Relaxed structures from a DFT study of the gas-phase oxidative addition CoH(PF3)3 + CH4 → CoH2(CH3)(PF3)3

They can include metastable forms and fragments. Learned potentials proposed many of the starting structures.

A free molecule (1 C, 1 Co, 9 F, 5 H and 3 P atoms, singlet), relaxed in ωB97X-D3(BJ):
19
pbc="F F F"
Co 0.211 -0.384 -0.114
C -0.936 1.236 -0.599
H -1.863 1.276 -0.007
H -1.21 1.217 -1.662
H -0.415 2.184 -0.397
F -2.453 -1.29 -1.372
P -1.51 -1.467 -0.149
F -2.571 -1.268 0.98
F -1.442 -3.02 -0.134
F -0.05 -0.973 2.929
P 0.465 0.057 1.879
F 1.921 0.225 2.41
F -0.152 1.345 2.506
F 2.391 1.833 -0.337
P 1.755 0.58 -1.019
F 3.061 -0.197 -1.343
F 1.501 1.199 -2.422
H 0.249 -1.01 -1.453
H 1.048 -1.544 0.303
